Computed values

| Formula | Case | Method | Remark | Energy of the transition state relative to the neutral site alone and H2 in the gas [eV] | Energy of the final state relative to the neutral site alone and H2 in the gas [eV] |
|---|---|---|---|---|---|
| an O vacancy near the interface of Al2O3 on As-terminated In0.5Ga0.5As(001) | 1.8 Å into the amorphous Al2O3 from interface 1, the upper As-terminated (001) face of In0.5Ga0.5As against Al2O3, total charge 0, reaction: the O vacancy + H2 → 2 H on its cations | HSE06 | one path at one site in one model; an end point may not be fully relaxed; not checked against measurements | 0.81 | -0.97 |
| V_O defect in the interface region of a-Hf0.5Zr0.5O2 on a-SiO2 | 0.3 Å into the amorphous Hf0.5Zr0.5O2 from interface 1, total charge 0, reaction: the O vacancy + H2 → 2 H on its cations | HISS | one path at one site in one model; the H2 is bound to the site; not checked against measurements | 0.70 | -0.78 |
| O-vacancy center near the interface of a nitrided SiO2 gate dielectric on polar-oriented 4H-SiC | 0.6 Å into the amorphous SiO2 from interface 2, the C face, (000-1), of 4H-SiC against nitrided SiO2, total charge 0, reaction: Si-C + H2 → Si-H + H-C | RPBE | one path at one site in one model; may include a change elsewhere in the stack; not checked against measurements | 2.80 | 0.58 |